Simulation summary

Crystal, Symmetry, System, Functional, Result, observed
MnFe₂, No. 164, -0.75% equibiaxial strain in (101̄0), MEAM (force field), E(ε) − E(0) 1.315 meV/atom; mean in-plane stress σ∥ (positive = tensile) -2.371 GPa, -
CoNi, No. 166, -, BLYP, net magnetic moment μ 1.12 μB per atom, "CoNi (Fm-3m): saturation moment per atom = 1.2 μB (extrapolated to 0 K and infinite field, magnetic induction)"
Ga₄TeSe₂S, No. 156, "P3m1 ordered phase, 12% dissimilar pairs", PBE+D3(BJ), formation enthalpy -0.50 eV atom⁻¹, -
Cs4GaVAs4, I222, -2.4% biaxial strain in the (010) plane, PBEsol, longest As–X distance (X = first-shell neighbor) 2.482 Å; strain component in the direction normal to (010) 2.781 %, -